Simulation summary

ωB97M-V/SMD//B3LYP-D4 gives aqueous-phase In–O bond scission in the In$_{2}$O$_{3}$ cluster model In(OH)$_{2}$(H$_{2}$O)-OIn(OH)$_{2}$(H$_{2}$O) by HO$_{2}$⁻ without O–O cleavage in the anion (3 additional explicit waters, etchant concentration 1 mol/L, via initial coordination of the entering group to the metal) (remark: this method missed its lab check; no saddle was found, so a constrained structure stands in for it; includes the metal's uptake of water; the metal may hold too few waters; forms with a further bridge, which can be much lower, were left out) an activation free energy from the separated reactants to the first transition state (In–O bond formation) at 25 °C of -54.7 kJ mol⁻¹.

LC-ωPBE-D3(BJ)/SMD//B3LYP-D4 gives the cleavage of the Si–O bond in SiF$_{3}$-OSi(CH$_{3}$)$_{3}$ (a model cluster for a silylated oxide or low-k dielectric) by aqueous HF$_{2}$⁻ (3 added explicit waters, c(etchant) = 1 mol/L, along the associative path) (remark: this method missed its lab check; no saddle was found, so a constrained structure stands in for it) an activation free energy from the separated reactants to the first transition state (Si–F bond formation) at 25 °C of 33.5 kJ mol⁻¹.

r2SCAN-D4/SMD//B3LYP-D4 predicts that Si–H bond cleavage by H2O in the Si(GeH$_{3}$)$_{3}$–H cluster model of SiGe in aqueous solution (associative pathway in pure water, 3 extra explicit H2O) (remark: this method missed its lab check; in ωB97M-V/SMD it lies below a neighboring minimum, so is no barrier from that side) has a ΔG$_{TS1}$ vs. isolated reactants (Si–O bond making plus 2 H transfers, T = 25 °C) of 101.1 kJ mol⁻¹.

DLPNO-CCSD(T)/CBS//B3LYP-D4 plus ωB97M-V/SMD solvation gives the aqueous cleavage of the Si-Si bond of Si(SiH3)(PH2)(OH)-SiH3 (a cluster model of silicon with phosphorus) by water (associative pathway in pure water, 3 extra explicit H2O) (remark: this method missed its lab check; in ωB97M-V/SMD it lies below a neighboring minimum, so is no barrier from that side) a ΔG$_{TS1}$ vs. isolated reactants (Si–O bond making plus 2 H transfers, T = 25 °C) of 103.8 kJ mol⁻¹.

ωB97M-V/SMD//B3LYP-D4 gives the aqueous cleavage of the B-O bond of BF2-OSi(OH)3 (a cluster model of borosilicate glass) by HF (3 further explicit waters, etchant at 1 mol/L, associative path) (remark: this method missed its lab check; in ωB97M-V/SMD it lies below a neighboring minimum, so is no barrier from that side) an activation free energy ΔG‡ from the isolated reactants to TS1 at 25 °C (H transfer with formation of the B-F bond) of 11.2 kJ mol⁻¹.

ωB97M-V/C-PCM//B3LYP-D4 predicts that Si–Si bond rupture in aqueous medium with F⁻ as the etching species (silicon represented by the cluster SiH$_{2}$(OH)–Si(OH)$_{3}$) (3 added explicit waters, c(etchant) = 1 mol/L, along the associative path) (remark: this method missed its lab check; the vibrations don't confirm a saddle) has an activation free energy from the separated reactants to the first transition state (Si–F bond formation) at 25 °C of 29.8 kJ mol⁻¹.

ωB97M-V/SMD//B3LYP-D4 gives the cleavage of the Si–Ge bond by aqueous F⁻ in the SiF$_{3}$-GeH$_{3}$ cluster model of SiGe (3 added explicit waters, c(etchant) = 1 mol/L, along the associative path) (remark: this method missed its lab check; no saddle was found, so a constrained structure stands in for it; in ωB97M-V/SMD it lies below a neighboring minimum, so is no barrier from that side) an activation free energy from the separated reactants to the first transition state (Si–F bond formation) at 25 °C of 30.7 kJ mol⁻¹.

ωB97M-V/SMD//B3LYP-D4 gives the aqueous oxidation of the Si-H bond of Si(OSiH3)(SiH3)2-H (a cluster model of silicon's native oxide) by HO2⁻ (stepwise oxidation mechanism, 3 additional explicit waters, etchant concentration 1 mol/L) (remark: this method missed its lab check; no saddle was found, so a constrained structure stands in for it) an activation free energy from the separated reactants to the first transition state (Si–O bond formation) at 25 °C of 21.4 kJ mol⁻¹.

ωB97M-V/SMD//B3LYP-D4 predicts that aqueous hydrolysis of the silicon–nitrogen bond by H2O in silicon nitride modeled as the Si(NH$_{2}$)F$_{2}$-NH$_{2}$ cluster (associative pathway in pure water, 3 extra explicit H2O) (remark: this method missed its lab check; in ωB97M-V/SMD it lies below a neighboring minimum, so is no barrier from that side) has an activation free energy from the separated reactants to the first transition state (Si–O bond formation) at 25 °C of 31.5 kJ mol⁻¹, a Gibbs energy ΔG of transition state 2 (transfer of hydrogen) relative to the infinitely separated reactants at 25 °C of 37.2 kJ mol⁻¹ and a TS3 Gibbs energy vs. free reactants (2 H transfers, 25 °C) of 35.5 kJ mol⁻¹.

PBE0-D3(BJ)/SMD//B3LYP-D4 predicts that Si-Si oxidation by HO$_{2}$⁻(aq) at Si(OH)F-Si (edge of H-passivated Si10 cage, Si(100) cluster model) (stepwise oxidation mechanism, 3 additional explicit waters, etchant concentration 1 mol/L) (remark: this method missed its lab check; no saddle was found, so a constrained structure stands in for it) has an activation free energy from the separated reactants to the first transition state (Si–O bond formation) at 25 °C of 19.6 kJ mol⁻¹.

ωB97M-V/C-PCM//B3LYP-D4 predicts that H$_{3}$PO$_{4}$-induced splitting of Si(OSiH$_{3}$)F$_{2}$-OSiH$_{3}$ (SiO$_{2}$ model cluster) at its Si–O bond under aqueous conditions (3 added explicit waters, c(etchant) = 1 mol/L, along the associative path) (remark: this method missed its lab check; in ωB97M-V/SMD it lies below a neighboring minimum, so is no barrier from that side) has an activation free energy from the separated reactants to the first transition state (Si–O bond formation) at 25 °C of 33.2 kJ mol⁻¹ and a free energy at 25 °C of the second activated complex (2 hydrogen transfers) relative to the sum of the individual reactant free energies of 56.8 kJ mol⁻¹.

r2SCAN-D4/SMD//B3LYP-D4 gives the Si-Ge oxidation reaction of SiH(GeH$_{3}$)(OH)-GeH$_{3}$ (a molecular model of SiGe) with aqueous peroxyacetic acid (stepwise oxidation mechanism, 3 additional explicit waters, etchant concentration 1 mol/L) (remark: this method missed its lab check; in ωB97M-V/SMD it lies below a neighboring minimum, so is no barrier from that side) a ΔG$_{TS1}$ vs. isolated reactants (Si–O bond making plus 2 H transfers, T = 25 °C) of 58.1 kJ mol⁻¹ and a free energy at 25 °C of the second activated complex (2 hydrogen transfers) relative to the sum of the individual reactant free energies of 51.0 kJ mol⁻¹.